Simulation summary

At the DFT (r2SCAN) level, YPt7Bi2P2 in I4/mmm, tetragonal shows a closest Pt–P contact distance of 2.27 Å, a closest Pt–Bi contact distance of 2.82 Å and a closest Y–Pt contact distance of 2.82 Å.

At the DFT (r2SCAN) level, Tl4NpO5 in I4/m, tetragonal shows an effective hole mass parallel to the ab plane of 1.0 m₀ and a hole effective mass along [001] of 0.93 m₀.

According to DFT (r2SCAN), V2CrSi6 in C222, orthorhombic has a closest Si–Si contact distance of 2.46 Å, a closest V–Si contact distance of 2.47 Å and a closest Cr–Si contact distance of 2.48 Å.

At the DFT (r2SCAN) level, lithium strontium orthophosphate in P6_1, hexagonal shows a hole effective mass along [001] of 14 m₀.

According to hybrid DFT (HSE06), YFeF6 in R-3, rhombohedral has a computed energy gap of 5.6 eV.

At the DFT (r2SCAN) level, La4SnCBi in Cmcm, orthorhombic shows a closest La–C contact distance of 2.41 Å, a closest La–Sn contact distance of 3.26 Å and a closest La–Bi contact distance of 3.44 Å.

According to DFT (r2SCAN), NiPtCuZn in F-43m has a 11 component of the elastic stiffness tensor in Voigt notation of 217 GPa, a 12 component of the elastic stiffness tensor in Voigt notation of 182 GPa and a 44 component of the elastic stiffness tensor in Voigt notation of 105 GPa.

At the DFT (r2SCAN) level, AgIn4Sn4 in I-42m, tetragonal shows an average volume of silver atoms by Bader partitioning of 20.9 Å3, an average volume of indium atoms by Bader partitioning of 25.9 Å3 and an average volume of tin atoms by Bader partitioning of 30.3 Å3.

At the DFT (r2SCAN) level, Pd5Bi2Se2 in C2/m shows a density of electronic states at εF of 0.39 per eV per atom.

At the r2SCAN+rVV10 level, yttrium(III) chloride in C2/m, monoclinic shows a hole DOS effective mass of 3.0 m₀, a Nv at room temperature of 1.3e+20 cm⁻³ and an energy separation ΔE to the next valence band of 0.19 eV.

At the DFT (r2SCAN) level, disodium trititanate in P2_1/m, monoclinic shows an average volume of sodium atoms by Bader partitioning of 9.0 Å3, an average volume of titanium atoms by Bader partitioning of 7.0 Å3 and an average volume of oxygen atoms by Bader partitioning of 15.1 Å3.

At the r2SCAN+rVV10 level, Ag3BiSe3 in R-3, rhombohedral shows a ΔHf of -0.2 eV per atom.